| formula | symmetry | case | method | remark | result |
|---|---|---|---|---|---|
| amorphous InGaZnO4 (cooled at 3 K/ps) | - | O atom (neighbours Ga at 1.82 Å (which has 4 O), In at 2.02 Å (4 O), Zn at 2.02 Å (5 O); 2.89 Å from the defect) at interstitial H (charge -1; as H on metal; nearest metals Zn at 1.6 Å, In at 1.8 Å, In at 3.4 Å, In at 3.4 Å and Zn at 3.4 Å) | r²SCAN ΔSCF | not checked against measurements; a learned potential made the glass; usually not the lowest form at this charge; includes a lasting rearrangement of the glass; without the cell's charged background, about 0.2 eV higher per unit of positive charge | O 1s binding energy relative to the average for oxygen in the defect-free film -0.59 eV |
| nickel monosilicide | #62 | bound N–vacancy pair, with the vacancy on the Si site,, N coordinated by 2 Si and 2 Ni, one Ni displaced from its lattice site onto the Si sublattice | PBEsol on rescaled r²SCAN geometries | not checked against measurements | vacancy trapping energy of interstitial nitrogen neglecting zero-point energy (positive when trapping is favorable) 0.80 eV; zero-point-corrected vacancy binding energy E_bind of interstitial N (ZPE from r2SCAN, positive when binding is favorable) 0.79 eV |
| gas-phase DI process e⁻ + GaH(AsH3) → 2e⁻ + GaH⁺ + AsH3 | - | - | PBE0-D3(BJ)//ωB97X-D3(BJ) | not checked against measurements | thermochemical threshold at 0 K 8.61 eV |
| tantalum hemicarbide | #164 | silver atom occupying a tantalum lattice site, rich conditions defined by equilibrium with the elemental solids or by vacancy formation energies falling to zero, other intermetallic or compound phases disregarded | RPBE on r²SCAN geometries | not checked against measurements | dissolution energy of Ag from bulk Ag (Ta-rich) 3.88 eV; dissolution energy of Ag from bulk Ag (C-rich) 2.89 eV |
| Al7BN8 | Cm | Hf on Al's site, an ordered alloy, on the 4b site with 4 N neighbours at a mean 1.90 Å | DD-RSH-CAM | - | shortest Hf–N bond length, q = +1 1.99 Å; displacement of Hf from the lattice site in charge state +1 0.10 Å; shortest Hf–N bond length, q = 0 2.04 Å; displacement of Hf from the lattice site in charge state 0 0.14 Å; shortest Hf–N bond length, q = -1 2.06 Å; displacement of Hf from the lattice site in charge state -1 0.16 Å |
| HF attack on a Ge(GeH3)(SiH3)(OH)-SiH3 cluster representing SiGe with Ge–Si bond rupture in aqueous medium | - | with 3 extra explicit water molecules and 1 M etchant, via a direct route with no adduct, other than the lowest route identified | ωB97M-V/SMD//B3LYP-D4 | this method missed its lab check; ωB97M-V's barriers for Ge and SiGe are far above those from measured etch rates | Gibbs energy of activation at 25 °C taken as the largest increase from the reactants or any preceding minimum 157.9 kJ/mol |
| clean Ru(0001) surface | - | reaction Ru(dmpd)2 → C14H21Ru* + H* (by C-H scission; Ru(dmpd)2 = bis(2,4-dimethylpentadienyl)ruthenium) at a full inhibitor layer of (dimethylamino)trimethylsilane (bound by SiMe3(NMe2) → SiC5H14N* + ½ H2; 1.9 per nm²), A = 1.57 nm² per cell | optB88-vdW//r²SCAN+rVV10 | not checked against measurements; an unconfirmed saddle; the inhibitors move aside, over an unknown barrier | transition-state energy relative to the separated reactants 0.85 eV; activation energy Ea referenced to the adsorbed state 1.48 eV; increase in TS energy caused by the inhibitor, relative to the uninhibited surface, each at its best site 3.45 eV |
| rutile TiO2 codoped with 1 Bi_Ti and 1 Ta_Ti per 8 f.u. | - | space group Cm, lowest-energy configuration sampled, fully relaxed at zero pressure, a ≤ b in the parent rutile frame | PBEsol on r²SCAN+rVV10 geometries | not checked against measurements | avg. Bi Born effective charge (BEC, aa component) 4.89 e; bb component of the Born effective charge tensor averaged over Bi sites 4.90 e; mean bismuth Born dynamical charge along c 6.04 e; avg. Ti Born effective charge (BEC, aa component) 5.72 e; bb component of the Born effective charge tensor averaged over Ti sites 5.72 e; mean titanium Born dynamical charge along c 6.72 e |
| NO on Al-terminated Al3Ta(110) | - | - | rev-vdW-DF2 | this method missed its lab check on binding energies | ΔG of adsorption at 200 °C and a pressure of 10 Pa, harmonic adsorbate model -1.32 eV; ΔG of adsorption at 300 °C and a pressure of 10 Pa, harmonic adsorbate model -1.06 eV; ΔG of adsorption at 400 °C and a pressure of 10 Pa, harmonic adsorbate model -0.80 eV |
| cobalt | #194 | unsupported nanowire of diameter 0.85 nm with its axis along [0001], made, 22-atom repeat unit | PBEsol | not checked against measurements | excess energy with respect to bulk at 0 K 0.932 eV/atom; excess energy per unit nominal surface area at 0 K 3.09 J m⁻² |
| Ne + Sb system (two neutral atoms in free space) | - | spin treatment: unrestricted, state: lowest found | scalar-relativistic r²SCAN | - | Nα − Nβ at R = 0.2 Å 1; Nα − Nβ at R = 0.25 Å 1; Nα − Nβ at R = 0.3 Å 1; Nα − Nβ at R = 0.35 Å 1; Nα − Nβ at R = 0.4 Å 1; Nα − Nβ at R = 0.45 Å 1 |
| 4H-SiC(0001), with one H on each top Si atom | - | etch step (*C)3SiH + F(g) → (*C)3Si• + HF(g) (F• taking H), 0.98 nm² cell | RPBE//r²SCAN+rVV10 | not checked against measurements; on the hexagonally stacked one of this polytype's two terraces | overall reaction energy (isolated reactants to isolated products) -2.22 eV; ΔE (separated reactants → adsorbed products) -2.29 eV; desorption energy of the gas-phase product 0.07 eV |